Computed values

At the r2SCAN shifted to the HSE06 gap level, Na2ErSbS4 in P2/m shows a refractive index n for 589 nm light polarised almost normal to the a–b plane of 2.67, a refractive index along the b axis at 589 nm of 3.02 and a n (λ = 589 nm, E at 5° to a) of 3.08. At the r2SCAN shifted to the HSE06 gap level, BaCN2 (barium carbodiimide) in Pnma shows a refractive index na at 589 nm of 1.76, a refractive index along the b axis at 589 nm of 1.66 and a refractive index n in the crystallographic c direction at λ = 589 nm of 2.12. At the r2SCAN shifted to the HSE06 gap with spin–orbit coupling level, SrTe (strontium monotelluride) in P63/mmc shows a refractive index at 589 nm (E ⊥ c) of 2.47 and a refractive index n in the crystallographic c direction at λ = 589 nm of 2.50. Measurements on SrTe (Fm-3m) find a refractive index of 2.408 (at 589 nm). At the r2SCAN+rVV10 shifted to the HSE06 gap level, C16H12Mn3N2O16 in P-1 shows a n (λ = 589 nm, E at 21° to a) of 1.62, a n (λ = 589 nm, E at 52° to b) of 1.90 and a principal refractive index at 589 nm (axis inclined 30° to c) of 1.94. According to r2SCAN+rVV10 shifted to the HSE06 gap, HgCdGeSe4 in I-4 has a refractive index at 589 nm (E ⊥ c) of 3.20 and a refractive index n in the crystallographic c direction at λ = 589 nm of 3.18. According to r2SCAN shifted to the HSE06 gap, TlAg2PO4 in I222 has a refractive index na at 589 nm of 2.22, a refractive index along the b axis at 589 nm of 2.08 and a refractive index n in the crystallographic c direction at λ = 589 nm of 2.12. At the r2SCAN shifted to the HSE06 gap level, the barium lanthanum hydride BaLa2H8 in Immm shows a refractive index na at 589 nm of 2.57, a refractive index along the b axis at 589 nm of 2.67 and a refractive index n in the crystallographic c direction at λ = 589 nm of 2.52. At the r2SCAN+rVV10 shifted to the HSE06 gap level, C5H4Br13Cu5N in P-1 shows a n (λ = 589 nm, E at 17° to a) of 1.95, a n (λ = 589 nm, E at 23° to b) of 2.45 and a refractive index n for 589 nm light polarised almost normal to the a–b plane of 3.70.